Calculated properties

An O atom (bonded to 2 In, 1 Ga and 1 Zn; 3.04 Å from the defect) at an O vacancy holding one H (charge -1; as H on metal; the missing O was bonded to 1 In, 1 Ga and 2 Zn; nearest metals Zn at 1.9 Å, Ga at 1.9 Å, In at 2.3 Å, Zn at 2.4 Å and Ga at 3.5 Å) in underdense amorphous InGaZnO₄ of density 5.53 g/cm³ was studied in DFT-r2SCAN (remark: such values missed their lab check; a learned potential made the glass; it may ionize in a larger cell; metals trap two of the electrons, and in HSE06 such forms are almost never as stable as charge +1), where its quadrupole coupling C_Q of ¹⁷O equals -3.76 MHz and its field-gradient asymmetry η equals 0.39.

dissociation of adsorbed SiFI₂ into adsorbed SiI₂ and an adsorbed F atom on Ni-terminated δ-Ni₂Si(100) (axes b < a < c) was studied in r2SCAN+rVV10//rev-vdW-DF2 (remark: not checked against measurements; a bond is so stretched that an adsorbate may be little more than its pieces), where its reaction energy (each species adsorbed separately) equals 0.71 eV.

the reaction CoH(tmeda)Cl* → Co(tmeda)Cl* + H* on Al/Co-terminated CoAl(110) (tmeda: tetramethylethylenediamine) was studied in r2SCAN+rVV10//rev-vdW-DF2 (remark: the same calculation in rev-vdW-DF2 missed its lab check; the energy of spin polarization is rev-vdW-DF2's; the program warned about an electronic state; may be too high, as its change with spin is borrowed; the slab's lower magnetic state isn't used), where its activation barrier from the adsorbed reactant equals 0.25 eV.

the gas-phase reaction NbOCl3 → NbOCl2 + Cl was studied in a collision-limit estimate on r2SCAN-D4//PBE0-D3(BJ) with Lindemann falloff (remark: not checked against measurements), where its log10 of an upper bound on the rate constant in s⁻¹ (300 °C, in 100 Pa of N2) equals -24.1.